First-principles data

According to r2SCAN+rVV10, a shorted capacitor of polar (Pca21) Hf0.5Zr0.5O2 (001) between W(110) electrodes (8 cation planes thick, ordered alloy, bcc W strained to fit the film, abrupt single-domain model, polarization counted from cubic fluorite, with Y in place of all the outermost cations and 1/2 O removed for each outermost cation at its top interface, polarized away from the top interface, at the interface that the polarization points away from) (remark: not checked against measurements; the film reconstructed here) has an areal density of O(film)–W(electrode) contacts of 12.6 per nm², a shortest contact distance between film O and electrode W atoms of 1.92 Å, an average O–W contact length (O in the film, W in the electrode) of 2.15 Å, an areal density of Y(film)–W(electrode) contacts of 30.3 per nm², a shortest contact distance between film Y and electrode W atoms of 3.10 Å and an average Y–W contact length (Y in the film, W in the electrode) of 3.67 Å.